Computed values

Task: estimate the PBEsol + Boltzmann transport with a constant mean free path result for LaPtIn (P-62m, #189) (r2SCAN lattice parameters and atomic positions) (remark: not checked against measurements).
Answer: three-axis-averaged transverse orbital Δρ/ρ(0) at Bℓ = 100 T nm (ℓ the mean free path) 2.7 %, three-axis-averaged transverse orbital Δρ/ρ(0) at Bℓ = 1000 T nm (ℓ the mean free path) 71 %, relative resistivity change from orbital motion in a longitudinal magnetic field, averaged over three axes at Bℓ = 100 T nm 1.4 % and relative resistivity change from orbital motion in a longitudinal magnetic field, averaged over three axes at Bℓ = 1000 T nm 25 %

Q: What does HSE06 + Boltzmann transport with a constant mean free path give for hcp rhenium (P6₃/mmc, #194) (r2SCAN lattice parameters and atomic positions) (remark: not checked against measurements; the lattice has imaginary phonons at 295 K in one or more functionals)?
A: The three-axis-averaged transverse orbital Δρ/ρ(0) at Bℓ = 100 T nm (ℓ the mean free path) is 1.2 %, the three-axis-averaged transverse orbital Δρ/ρ(0) at Bℓ = 1000 T nm (ℓ the mean free path) is 28 %, the relative resistivity change from orbital motion in a longitudinal magnetic field, averaged over three axes at Bℓ = 100 T nm is 0.58 % and the relative resistivity change from orbital motion in a longitudinal magnetic field, averaged over three axes at Bℓ = 1000 T nm is 12 %.

Q: What does HSE06 + Boltzmann transport with a constant mean free path give for L12 TiPd₃ (Pm-3m, #221) (r2SCAN lattice parameters and atomic positions) (remark: not checked against measurements)?
A: The three-axis-averaged transverse orbital Δρ/ρ(0) at Bℓ = 100 T nm (ℓ the mean free path) is 0.68 %, the three-axis-averaged transverse orbital Δρ/ρ(0) at Bℓ = 1000 T nm (ℓ the mean free path) is 38 %, the relative resistivity change from orbital motion in a longitudinal magnetic field, averaged over three axes at Bℓ = 100 T nm is 0.15 % and the relative resistivity change from orbital motion in a longitudinal magnetic field, averaged over three axes at Bℓ = 1000 T nm is 0.57 %.

Task: estimate the PBEsol + Boltzmann transport with a constant mean free path result for LaCu₄P₃ (P4/nmm, #129) (r2SCAN lattice parameters and atomic positions) (remark: not checked against measurements).
Answer: three-axis-averaged transverse orbital Δρ/ρ(0) at Bℓ = 100 T nm (ℓ the mean free path) 4.8 %, three-axis-averaged transverse orbital Δρ/ρ(0) at Bℓ = 1000 T nm (ℓ the mean free path) 77 %, relative resistivity change from orbital motion in a longitudinal magnetic field, averaged over three axes at Bℓ = 100 T nm 1.1 % and relative resistivity change from orbital motion in a longitudinal magnetic field, averaged over three axes at Bℓ = 1000 T nm 12 %

Q: What does LAK + Boltzmann transport with a constant mean free path give for titanium aluminum carbide 312 (Ti₃AlC₂) (P6₃/mmc, #194) (r2SCAN lattice parameters and atomic positions) (remark: not checked against measurements)?
A: The three-axis-averaged transverse orbital Δρ/ρ(0) at Bℓ = 100 T nm (ℓ the mean free path) is 2.9 %, the three-axis-averaged transverse orbital Δρ/ρ(0) at Bℓ = 1000 T nm (ℓ the mean free path) is 60 %, the relative resistivity change from orbital motion in a longitudinal magnetic field, averaged over three axes at Bℓ = 100 T nm is 1.1 % and the relative resistivity change from orbital motion in a longitudinal magnetic field, averaged over three axes at Bℓ = 1000 T nm is 14 %.

Q: What does LAK + Boltzmann transport with a constant mean free path give for LaPd₂Al₂ (P4/nmm, #129) (r2SCAN lattice parameters and atomic positions) (remark: not checked against measurements)?
A: The three-axis-averaged transverse orbital Δρ/ρ(0) at Bℓ = 100 T nm (ℓ the mean free path) is 2.9 %, the three-axis-averaged transverse orbital Δρ/ρ(0) at Bℓ = 1000 T nm (ℓ the mean free path) is 71 %, the relative resistivity change from orbital motion in a longitudinal magnetic field, averaged over three axes at Bℓ = 100 T nm is 1.4 % and the relative resistivity change from orbital motion in a longitudinal magnetic field, averaged over three axes at Bℓ = 1000 T nm is 25 %.

Q: What does r²SCAN+SOC + Boltzmann transport with a constant mean free path give for α-tantalum hemicarbide (r2SCAN lattice parameters and atomic positions) (remark: not checked against measurements)?
A: The three-axis-averaged transverse orbital Δρ/ρ(0) at Bℓ = 100 T nm (ℓ the mean free path) is 1.8 %, the three-axis-averaged transverse orbital Δρ/ρ(0) at Bℓ = 1000 T nm (ℓ the mean free path) is 91 %, the relative resistivity change from orbital motion in a longitudinal magnetic field, averaged over three axes at Bℓ = 100 T nm is 1.2 % and the relative resistivity change from orbital motion in a longitudinal magnetic field, averaged over three axes at Bℓ = 1000 T nm is 46 %.

Q: What does HSE06 + Boltzmann transport with a constant mean free path give for Bi2Ge3Te6 (R3m) (r2SCAN structure) (remark: not checked against measurements; without dispersion, so weakly bound layers or chains may lie too far apart; its Fermi surface is small, so slight doping could change this greatly; it has a gap, or nearly one, in some functional, so may be no metal; this method found a gap on its coarse mesh, which may be false)?
A: The three-axis-averaged transverse orbital Δρ/ρ(0) at Bℓ = 100 T nm (ℓ the mean free path) is 5.7 %, the three-axis-averaged transverse orbital Δρ/ρ(0) at Bℓ = 1000 T nm (ℓ the mean free path) is 160 %, the relative resistivity change from orbital motion in a longitudinal magnetic field, averaged over three axes at Bℓ = 100 T nm is 1.9 % and the relative resistivity change from orbital motion in a longitudinal magnetic field, averaged over three axes at Bℓ = 1000 T nm is 26 %.

Q: What does r²SCAN+SOC + Boltzmann transport with a constant mean free path give for Zr₅GaSn₃ (P6₃/mcm, #193) (r2SCAN lattice parameters and atomic positions) (remark: not checked against measurements)?
A: The three-axis-averaged transverse orbital Δρ/ρ(0) at Bℓ = 100 T nm (ℓ the mean free path) is 4.7 %, the three-axis-averaged transverse orbital Δρ/ρ(0) at Bℓ = 1000 T nm (ℓ the mean free path) is 87 %, the relative resistivity change from orbital motion in a longitudinal magnetic field, averaged over three axes at Bℓ = 100 T nm is 1.7 % and the relative resistivity change from orbital motion in a longitudinal magnetic field, averaged over three axes at Bℓ = 1000 T nm is 24 %.

Q: What does HSE06 + Boltzmann transport with a constant mean free path give for Ni3B (Pnma) (r2SCAN structure, axes c < a < b) (remark: not checked against measurements)?
A: The three-axis-averaged transverse orbital Δρ/ρ(0) at Bℓ = 100 T nm (ℓ the mean free path) is 2.2 %, the three-axis-averaged transverse orbital Δρ/ρ(0) at Bℓ = 1000 T nm (ℓ the mean free path) is 43 %, the relative resistivity change from orbital motion in a longitudinal magnetic field, averaged over three axes at Bℓ = 100 T nm is 1.2 % and the relative resistivity change from orbital motion in a longitudinal magnetic field, averaged over three axes at Bℓ = 1000 T nm is 21 %.

Task: estimate the r²SCAN + Boltzmann transport with a constant mean free path result for CsCu4Se3 (P4/mmm) (r2SCAN structure) (remark: not checked against measurements).
Answer: three-axis-averaged transverse orbital Δρ/ρ(0) at Bℓ = 100 T nm (ℓ the mean free path) 1.0 %, three-axis-averaged transverse orbital Δρ/ρ(0) at Bℓ = 1000 T nm (ℓ the mean free path) 33 %, relative resistivity change from orbital motion in a longitudinal magnetic field, averaged over three axes at Bℓ = 100 T nm 0.24 % and relative resistivity change from orbital motion in a longitudinal magnetic field, averaged over three axes at Bℓ = 1000 T nm 3.5 %

Task: estimate the PBEsol + Boltzmann transport with a constant mean free path result for LuPd2Sn (Fm-3m) (r2SCAN structure) (remark: not checked against measurements).
Answer: three-axis-averaged transverse orbital Δρ/ρ(0) at Bℓ = 100 T nm (ℓ the mean free path) 1.3 %, three-axis-averaged transverse orbital Δρ/ρ(0) at Bℓ = 1000 T nm (ℓ the mean free path) 37 %, relative resistivity change from orbital motion in a longitudinal magnetic field, averaged over three axes at Bℓ = 100 T nm 0.98 % and relative resistivity change from orbital motion in a longitudinal magnetic field, averaged over three axes at Bℓ = 1000 T nm 24 %

Task: estimate the PBEsol + Boltzmann transport with a constant mean free path result for Pt₂CuAl (P4/mmm, #123) (r2SCAN lattice parameters and atomic positions) (remark: not checked against measurements).
Answer: three-axis-averaged transverse orbital Δρ/ρ(0) at Bℓ = 100 T nm (ℓ the mean free path) 1.7 %, three-axis-averaged transverse orbital Δρ/ρ(0) at Bℓ = 1000 T nm (ℓ the mean free path) 58 %, relative resistivity change from orbital motion in a longitudinal magnetic field, averaged over three axes at Bℓ = 100 T nm 0.80 % and relative resistivity change from orbital motion in a longitudinal magnetic field, averaged over three axes at Bℓ = 1000 T nm 21 %

Task: estimate the r²SCAN + Boltzmann transport with a constant mean free path result for Mg₂Tl (P-62m, #189) (r2SCAN lattice parameters and atomic positions) (remark: not checked against measurements).
Answer: three-axis-averaged transverse orbital Δρ/ρ(0) at Bℓ = 100 T nm (ℓ the mean free path) 2.7 %, three-axis-averaged transverse orbital Δρ/ρ(0) at Bℓ = 1000 T nm (ℓ the mean free path) 54 %, relative resistivity change from orbital motion in a longitudinal magnetic field, averaged over three axes at Bℓ = 100 T nm 0.86 % and relative resistivity change from orbital motion in a longitudinal magnetic field, averaged over three axes at Bℓ = 1000 T nm 14 %

Task: estimate the LAK + Boltzmann transport with a constant mean free path result for La₂B₃Cl (P-6m2, #187) (r2SCAN lattice parameters and atomic positions) (remark: not checked against measurements).
Answer: three-axis-averaged transverse orbital Δρ/ρ(0) at Bℓ = 100 T nm (ℓ the mean free path) 2.9 %, three-axis-averaged transverse orbital Δρ/ρ(0) at Bℓ = 1000 T nm (ℓ the mean free path) 81 %, relative resistivity change from orbital motion in a longitudinal magnetic field, averaged over three axes at Bℓ = 100 T nm 1.5 % and relative resistivity change from orbital motion in a longitudinal magnetic field, averaged over three axes at Bℓ = 1000 T nm 26 %

Q: What does r²SCAN+SOC + Boltzmann transport with a constant mean free path give for Laves phase CsBi₂ (Fd-3m, #227) (r2SCAN lattice parameters and atomic positions) (remark: not checked against measurements; without dispersion, so weakly bound layers or chains may lie too far apart)?
A: The three-axis-averaged transverse orbital Δρ/ρ(0) at Bℓ = 100 T nm (ℓ the mean free path) is 1.4 %, the three-axis-averaged transverse orbital Δρ/ρ(0) at Bℓ = 1000 T nm (ℓ the mean free path) is 49 %, the relative resistivity change from orbital motion in a longitudinal magnetic field, averaged over three axes at Bℓ = 100 T nm is 1.5 % and the relative resistivity change from orbital motion in a longitudinal magnetic field, averaged over three axes at Bℓ = 1000 T nm is 45 %.